DFT (r2SCAN) run on AgIn5S8 (R-3m), no spin finished: density = 4.83 g/cm³, cohesive energy = 3.43 eV/atom, states at Fermi level = 0.025 per eV per atom [lab value: Ag0.5In2.5S4 (alloy, spinel, Fd-3m): density = 4.92 g/cm³ (X-ray density)]
r²SCAN+U run on B2 Ni1 O6 Pd1 (R-3), (10-17) surface (remark: may be polar) finished: surface energy = 1.32 J/m2
hybrid DFT (HSE06) run on Ba1 Ir2 O6 Sn1 (C2/m) finished: calculated least direct gap = 3.13 eV, density = 7.83 g/cm³, energy above competing phases = 32 meV/atom
DFT (r2SCAN) run on Ba3La4O9 (R3) finished: largest coupling of a longitudinal thickness vibration = 1.9 %, largest longitudinal piezoelectric strain coefficient = 8.0 pC/N, largest longitudinal piezoelectric stress coefficient = 0.97 C/m², largest transverse coefficient e31,f of a clamped film = 0.42 C/m², largest longitudinal piezoelectric voltage coefficient = 25.0 mV m/N, largest harvesting figure e31,f²/ε = 0.6 GPa
DFT (r2SCAN) run on Mg1 Pd5 S1 (P4/mmm) finished: formation energy = -0.45 eV/atom
Boltzmann equation in PET-OMat, on a structure that the potential relaxed and DFT didn't run on Al1 Fe1 H2 O4 (Pm), temperature: 300, grain: 20 finished: share of the lattice thermal conductivity that is tunnelling between modes at 300 K by the Boltzmann equation in a learned potential = 1.79 %, share of the heat-carrying phonons' scattering that is by four-phonon collisions at 300 K by the Boltzmann equation in a learned potential = 3.7 %, free path beyond which half of the heat is carried at 300 K by the Boltzmann equation in a learned potential = 22.3 nm, lattice thermal conductivity along a at 300 K by the Boltzmann equation in a learned potential = 11.56 W/(m K), lattice thermal conductivity along b at 300 K by the Boltzmann equation in a learned potential = 15.97 W/(m K), lattice thermal conductivity along c at 300 K by the Boltzmann equation in a learned potential = 10.78 W/(m K)
Meep, on r²SCAN run on Au5Sn6 (C2/m) finished: wire-grid extinction ratio at 248 nm = 13.3 dB, wire-grid transmittance at 248 nm = 41 %
r²SCAN+rVV10 run on Cs1 Ga5 Sb6 (P4_2/nnm) finished: density = 5.34 g/cm³, energy above competing phases = 24 meV/atom, cohesive energy = 2.98 eV/atom